Within DFT (PBEsol), the band of the O-H stretch of hydrogen-bonded OH bonded to Hf and Si (the higher in wavenumber of 2 such; one mode per cell) at the reacting site after the step O-H* + HfCl4 → O-HfCl3* + HCl on α-quartz SiO2(10-10) with 7.6 vicinal silanols per nm² (1.3 nm² cell) (remark: not checked against measurements; the product may have lower forms) is found to have an IR intensity per cell from the dynamic dipole normal to the surface of 160 km/mol.